Calculated properties

Pd3S (space group Cmcm), uniaxial strain ε = -1.5% along [100] by r2SCAN => lattice parameter a 7.248 Å, lattice constant b 5.376 Å, cell parameter along the c axis 6.472 Å, crystal density 9.253 g/cc, average nearest-neighbor distance 2.325 Å, minimum distance from S to its nearest neighbors 2.307 Å [lab value: unstrained Pd3S (Ama2): density 9.58 g/cm³ (single crystal)]
Hg4SnZnS2Se4 (space group Cm) by r2SCAN => cell volume per atom 27.6 Å³ per atom
Co2P2O7 (space group C2/m) by r2SCAN => maximum local spin moment 2.743 μ_B
Ba6SiGeO2 (space group I-42m), +1.5% uniaxial strain along [110] by PBEsol => cell volume per atom 29.8 Å³ per atom